First-principles data

At the PBEsol+DMFT level, MgMnCu₄Zn₂ [#123] shows a max. long-lived d moment (PM state) of 3.312 μB and a max. instantaneous d moment of 3.470 μB.

According to PBEsol+DMFT, TaCo₅ [#189] (constrained to the TaCu₅ lattice) has a max. long-lived d moment (PM state) of 0.584 μB, a max. instantaneous d moment of 1.587 μB and a mass enhancement m*/m of 1.966.

According to PBEsol+DMFT, TiMnIr [Imma] (on the lattice of ZrMnIr) has a max. long-lived d moment (PM state) of 2.209 μB and a max. instantaneous d moment of 2.848 μB.

According to PBEsol+DMFT, Y₃MnAl₃Sn₂ [#189] has a max. long-lived d moment (PM state) of 2.536 μB and a max. instantaneous d moment of 2.949 μB.

At the PBEsol+DMFT level, V₂S₅ (vanadium(V) sulfide) [#11] (+0.5% [010] uniaxial strain) shows a max. long-lived d moment (PM state) of 0.069 μB, a max. instantaneous d moment of 1.754 μB and a mass enhancement m*/m of 1.164.

According to PBEsol+DMFT, Cs₂MnI₆ [#225] has a max. long-lived d moment (PM state) of 3.782 μB and a max. instantaneous d moment of 3.946 μB.

According to PBEsol+DMFT, Ca2CoNi3 [C2/m] (+2.4% uniaxial strain along [010]) has a max. long-lived d moment (PM state) of 0.690 μB, a max. instantaneous d moment of 1.464 μB and a mass enhancement m*/m of 1.944.

According to PBEsol+DMFT, AuCuBr₆ [#147] has a max. long-lived d moment (PM state) of 0.030 μB, a max. instantaneous d moment of 0.284 μB and a mass enhancement m*/m of 1.001.

According to PBEsol+DMFT, FeNi₄Zn₃ [#123] (+2% equibiaxial strain in (001), other strain components zero) has a max. long-lived d moment (PM state) of 2.417 μB and a max. instantaneous d moment of 2.685 μB.

According to PBEsol+DMFT, Ti₄InN₂S [#187] (under biaxial strain of -2.4% in the (11-20) plane) has a max. long-lived d moment (PM state) of 0.102 μB, a max. instantaneous d moment of 1.554 μB and a mass enhancement m*/m of 1.192.

According to PBEsol+DMFT, TaPdAg [#107] has a max. long-lived d moment (PM state) of 0.022 μB, a max. instantaneous d moment of 0.806 μB and a mass enhancement m*/m of 1.008.

According to PBEsol+DMFT, Ti3NO2 [P-3m1] has a max. long-lived d moment (PM state) of 0.418 μB, a max. instantaneous d moment of 1.610 μB and a mass enhancement m*/m of 1.430.

At the PBEsol+DMFT level, Ni₃P₂ [#115] (+1% [100] uniaxial strain) shows a max. long-lived d moment (PM state) of 0.068 μB, a max. instantaneous d moment of 1.020 μB and a mass enhancement m*/m of 1.217.

According to PBEsol+DMFT, VHg₅Ag₂ [#139] has a max. long-lived d moment (PM state) of 3.820 μB and a max. instantaneous d moment of 3.959 μB.

According to PBEsol+DMFT, CrRu₃Al₂ [#65] has a max. long-lived d moment (PM state) of 0.772 μB, a max. instantaneous d moment of 2.101 μB and a mass enhancement m*/m of 1.421.

At the PBEsol+DMFT level, Hf₂Ir₂Co₂GaAl [#115] (under biaxial strain of -2.4% in the (001) plane) shows a max. long-lived d moment (PM state) of 0.606 μB, a max. instantaneous d moment of 1.493 μB and a mass enhancement m*/m of 1.936.

According to PBEsol+DMFT, AuAgPd₂In [#160] has a max. long-lived d moment (PM state) of 0.018 μB, a max. instantaneous d moment of 0.635 μB and a mass enhancement m*/m of 1.024.

According to PBEsol+DMFT, Mn₂MoSeTe₅ [#8] has a max. long-lived d moment (PM state) of 3.091 μB and a max. instantaneous d moment of 3.356 μB.

At the PBEsol+DMFT level, TaRhCoZn [#216] shows a max. long-lived d moment (PM state) of 0.447 μB, a max. instantaneous d moment of 1.458 μB and a mass enhancement m*/m of 1.509.

According to PBEsol+DMFT, C₁₄H₈Fe₂N₆O₄S₄ [#2] has a max. long-lived d moment (PM state) of 1.246 μB and a max. instantaneous d moment of 2.019 μB.

At the PBEsol+DMFT level, NiZrGeAs [#129] shows a max. long-lived d moment (PM state) of 0.145 μB, a max. instantaneous d moment of 0.982 μB and a mass enhancement m*/m of 1.263.

According to PBEsol+DMFT, Ti3Pd2PtIn3 [P-62m] (+3.6% uniaxial strain along [0001]) has a max. long-lived d moment (PM state) of 0.435 μB, a max. instantaneous d moment of 1.677 μB and a mass enhancement m*/m of 1.450.

According to PBEsol+DMFT, Co₂NiCu₃ [#156] has a max. long-lived d moment (PM state) of 0.961 μB, a max. instantaneous d moment of 1.645 μB and a mass enhancement m*/m of 2.465.

At the PBEsol+DMFT level, BaMn₂NP [#63] (pressure: 2.5 GPa) (remark: not the ground state) shows a max. long-lived d moment (PM state) of 2.057 μB and a max. instantaneous d moment of 2.751 μB.